DFT results

Within MACE-MPA-0 (machine-learned potential), tricopper phosphide (P6$_3$cm) is found to have an enthalpy of formation of -0.03 eV/atom. In experiments on it, the formation enthalpy is -36.2 kcal/mol (298 K).

intermetallic TaTi$_5$In$_2$ (I4/mmm) was studied in SG4, where its enthalpy of formation equals -0.15 eV/atom.

Within r2SCAN+rVV10, the sodium thallium aluminum fluoride NaTl$_2$AlF$_6$ (Fm$\bar{3}$m) is found to have an enthalpy of formation of -3.02 eV/atom.

HgIn4As4Se (R3m) was studied in DFT (PBEsol), where its enthalpy of formation equals -0.20 eV/atom.

the gadolinium bismuth oxide GdBiO$_4$ (P2$_1$/c) was studied in DFT (PBEsol), where its enthalpy of formation equals -2.05 eV/atom.

Within rVV10, a freestanding sheet of AgNCO (P2$_1$/m) (1L) is found to have an enthalpy of formation of -0.23 eV/atom.

Within DFT-LDA, intermetallic V$_2$WRh (P4/mmm) (remark: doubtful: it includes the strain energy of another functional's geometry) is found to have an enthalpy of formation of -0.19 eV/atom.

Within HSE06 hybrid DFT, the titanium tungsten carbide Ti$_2$WC$_2$ (R3m) is found to have an enthalpy of formation of -0.76 eV/atom.

Na$_2$H$_6$PtO$_6$ (P$\bar{3}$) was studied in r2SCAN+D3(BJ), where its enthalpy of formation equals -1.22 eV/atom.

Au5Sn (C2/m) was studied in TPSS, where its enthalpy of formation equals -0.06 eV/atom. In the lab, Au5Sn (ζ′, hcp, R32) shows a formation enthalpy of -34.8 kJ/mol.

intermetallic CoNi$_3$ (P4/mmm) was studied in PET-OMat-S (machine-learned potential), where its enthalpy of formation equals -0.01 eV/atom.

Within r2SCAN meta-GGA, Na4Li4HfSnO8 (P-1) is found to have an enthalpy of formation of -2.28 eV/atom.

Pt3PdSe8 (R-3m) was studied in TM (remark: doubtful: it includes the strain energy of another functional's geometry), where its enthalpy of formation equals -0.33 eV/atom.

Within r2SCAN meta-GGA, V2Ni10AsP (I4/mmm) is found to have an enthalpy of formation of -0.23 eV/atom.

Within DFT-LDA, a freestanding sheet of manganese tin selenide MnSnSe$_4$ (P2/m) (1L) (remark: doubtful: it includes the strain energy of another functional's geometry) is found to have an enthalpy of formation of -0.22 eV/atom.

Within r2SCAN+D3(BJ), intermetallic Y$_5$PdCu$_4$ (P4/mmm) is found to have an enthalpy of formation of -0.36 eV/atom.

Within PET-OMat-S (machine-learned potential), intermetallic NbV$_2$Ir$_5$ (Amm2) is found to have an enthalpy of formation of -0.50 eV/atom.

Ba5Ga2Al3Sn (P-6m2) was studied in r2SCAN+SOC, where its enthalpy of formation equals -0.54 eV/atom.

intermetallic Hf$_3$Sc$_3$Rh$_4$In$_6$ (Amm2) was studied in vdW-DF-C09 (remark: doubtful: it includes the strain energy of another functional's geometry), where its enthalpy of formation equals -0.64 eV/atom.

Within r2SCAN meta-GGA, ZrPtPd2 (Cmcm) is found to have an enthalpy of formation of -0.96 eV/atom.

Within r2SCAN meta-GGA, the magnesium zinc oxide Mg$_3$Zn$_5$O$_8$ (Pm) is found to have an enthalpy of formation of -2.12 eV/atom.

intermetallic Mn$_3$Pd$_7$ (C2/m) was studied in DFT (PBEsol) (remark: not the ground state), where its enthalpy of formation equals -0.17 eV/atom.

Within PET-MAD-S 1.6 (machine-learned potential), Mg3YCu3 (P63/m) is found to have an enthalpy of formation of -0.12 eV/atom.

Y$_4$SiGeS$_2$ (I$\bar{4}$m2) was studied in optB88-vdW (remark: doubtful: it includes the strain energy of another functional's geometry), where its enthalpy of formation equals -1.64 eV/atom.

the cobalt palladium nickel germanide Co$_2$PdNiGe$_8$ (C2) was studied in BEEF-vdW (remark: doubtful: it includes the strain energy of another functional's geometry), where its enthalpy of formation equals -0.09 eV/atom.

intermetallic WRh$_8$ (I4/mmm) was studied in r2SCAN+rVV10 (remark: doubtful: it includes the strain energy of another functional's geometry), where its enthalpy of formation equals -0.15 eV/atom.

Within HSE06 hybrid DFT, the cesium potassium platinum oxide CsKPt$_2$O$_4$ (Amm2) (remark: doubtful: it includes the strain energy of another functional's geometry) is found to have an enthalpy of formation of -0.85 eV/atom.

A freestanding sheet of InGa$_5$Se$_2$S$_4$ (Cm) (1L) was studied in rVV10, where its enthalpy of formation equals -0.59 eV/atom.

zinc metasilicate (R3m) was studied in SCAN (remark: doubtful: it includes the strain energy of another functional's geometry), where its enthalpy of formation equals -2.20 eV/atom. Experiment gives ZnSiO3 (phase not stated) a formation enthalpy of -1232 kJ/mol (298 K).

Within DFT-LDA, the gold indium silicide Au$_4$InSi (P$\bar{1}$) (remark: doubtful: it includes the strain energy of another functional's geometry) is found to have an enthalpy of formation of -0.01 eV/atom.

Within HSE06 hybrid DFT, MgCuAgTiS$_4$ (I$\bar{4}$) is found to have an enthalpy of formation of -0.99 eV/atom.

Within DFT-LDA, Hf3Nb2C3N2 (I4/mmm) (remark: doubtful: it includes the strain energy of another functional's geometry) is found to have an enthalpy of formation of -1.45 eV/atom.